Simulation summary

AlSb (space group F-43m) doped with 5.4×10²⁰ cm⁻³ Ge occupying 3.12% of the Sb sublattice, periodic impurity array (q = 0), undoped r2SCAN+rVV10 latt. params., w/o SOC
functional: r2SCAN
remark: not checked against measurements
energy of the L valley above the CBM (undoped): 0.229 eV
doping-induced change in the conduction valley offset EL − Ec: -0.008 eV
Ec(Γ) − E_CBM in the undoped host: 0.626 eV
change with doping in the energy of the zone-centre valley relative to the conduction band edge: -0.026 eV

cubic Sc2O3 (space group Ia-3), N on O's site next to interstitial H, in its lowest form at each charge
functional: r2SCAN
remark: not checked against measurements
P_min (q = 0), lowest principal value of the elastic dipole tensor Pij (P > 0 for expansion): 1.6 eV
median of the three elastic dipole tensor eigenvalues for the defect with charge 0 (positive when the crystal tends to expand): 3.2 eV
largest principal value of the elastic dipole tensor in charge state 0 (positive for lattice expansion): 6.4 eV

the reaction Ni(CH2CHCH2)2* + H* → Ni(CH2CHCH2)* + CH3CHCH2* on Al/Ni-terminated NiAl(110) precovered with 10.7 H per nm², 0.94 nm² cell
functional: rev-vdW-DF2
remark: this method missed its lab check on clean surfaces' barriers; the layer rearranges into a higher form than its reference, and a lower one may exist
activation energy Ea (reference: reactants adsorbed separately): 0.99 eV

Ti45B30N25 in amorphous form, melted and then quenched
functional: PBEsol
remark: some light atoms bonded to each other; a learned potential made the glass
shortest N–N nearest-neighbor distance: 2.46 Å
minimum N–B pair distance r_min: 1.42 Å
minimum N–Ti pair distance r_min: 1.87 Å
shortest B–B nearest-neighbor distance: 1.60 Å
minimum B–Ti pair distance r_min: 2.12 Å
shortest Ti–Ti nearest-neighbor distance: 2.56 Å